Computed values

* Y5Hf3N8 (R-3m): r2SCAN+rVV10 density 8.60 g/cm³, energy above competing phases 7 meV/atom, cohesive energy 7.06 eV/atom, states at Fermi level 0.20 per eV per atom
* CdCu2GeSeS3 (Cm, monoclinic): DFT-HSE06 calculated band gap 1.4 eV
* MgSc6N2 (P-3m1, trigonal): DFT-r2SCAN density 3.20 g/cm³, energy above competing phases 27 meV/atom, cohesive energy 4.90 eV/atom, states at Fermi level 0.46 per eV per atom
* ferroelectric Ta2Bi2PbO9: DFT-HSE06 calculated band gap 3.6 eV
* Bi4BeTi8Rb (I-4, tetragonal): the learned potential PET-MAD, at its own relaxed structure and not DFT's volume in a learned potential, at its own relaxed structure 26.06 Å³ per atom, formation energy in a learned potential, at its own relaxed structures -0.113 eV per atom, energy above rivals in a learned potential, at its own relaxed structures 192 meV per atom
* diiron arsenide (Fe2As) (Amm2, orthorhombic), (1 1 1)-oriented surface: DFT-r2SCAN surface energy 0.7 J/m²
* Pt5CoCaSb (P4/mmm, tetragonal), (1 1 2)-oriented surface: DFT-r2SCAN (remark: on (112), O next to Ca, H to Pt) barrier to splitting adsorbed H2O in r2SCAN 0.68 eV, transition-state energy for splitting H2O in r2SCAN -0.13 eV
* PdAgO3 (Cmmm, orthorhombic): r2SCANh energy of formation -0.3 eV per atom
* Cu7Fr (C2/m, monoclinic): r2SCAN+rVV10 volume 23 Å³ per atom
* GeSbTe3 (R-3m, rhombohedral), non-spin-polarized: r2SCAN+rVV10 energy of formation -0.1 eV per atom
* ScTi2GeN2 (P63mc), (0001) surface: DFT-r2SCAN surface energy 2.2 J/m²
* Ge2Te3 (P-31m): r2SCAN+rVV10 volume 30 Å³ per atom
* Ti3Y2RbCsO10 (P-1, triclinic): DFT-r2SCAN bulk modulus 60 GPa
* AuCu3I4 (P-43m, cubic), (2 1 0)-oriented surface: r2SCAN+rVV10 surface energy 0.2 J/m²
* TaTi3FeO10 (Imma, orthorhombic): r2SCAN+U energy of formation -3.0 eV per atom
* Al4Cu2Rh3 (I4/mmm, tetragonal): revTPSS net moment 0.0 μB per atom
* LiLa2YTa2O8F4 (C2/c): DFT-r2SCAN volume 13 Å³ per atom
* SrSeO3 (P21/m): DFT-HSE06 calculated least direct gap 5.11 eV
* Mn2Hg29Li4Se32 (Cmm2, orthorhombic): r2SCAN+rVV10 volume 28 Å³ per atom
* Ni8Nb (I4/mmm, tetragonal), (2 1 1)-oriented surface: DFT-r2SCAN work function 4.4 eV
* Re2NbTa2 (I4/mmm, tetragonal), (1 1 0)-oriented surface: DFT-r2SCAN surface energy 3.2 J/m²
* V13S16 (P-1): DFT-r2SCAN shear modulus 63 GPa, Young's modulus 151 GPa
* Pt2Ru (P-3m1, trigonal), (0001)-oriented surface: DFT-r2SCAN surface energy 1.5 J/m²
* CdInBr3 (Pnma): DFT-r2SCAN energy of formation -0.9 eV per atom